Calculations on orthorhombic RbP$_2$N$_3$S (Pma2) with r2SCAN+rVV10 yield a bulk modulus K of 59 GPa.
Calculations on orthorhombic BaAgO$_2$Cl (Fmmm) with r2SCAN+rVV10 yield a bulk modulus K of 55 GPa.
With DFT (r2SCAN), we obtain for ScCoSi (P63/mmc) a bulk modulus K of 123 GPa.
Calculations on cubic WCr$_6$Pt (Pm$\bar{3}$) (no spin) with DFT (r2SCAN) yield a bulk modulus K of 271 GPa.
With DFT (r2SCAN), we obtain for hexagonal MoMnAs$_2$ (P6$_3$/mmc) a bulk modulus K of 104 GPa.
With DFT (PBE), we obtain for monoclinic HoHfTa$_3$C$_5$ (Cm) a bulk modulus K of 261 GPa.
With DFT (r2SCAN), we obtain for orthorhombic BaEu$_2$TiO$_5$ (Immm) a bulk modulus K of 128 GPa.
Calculations on Cr3N2H (R-3m) with DFT (PBE) yield a bulk modulus K of 242 GPa.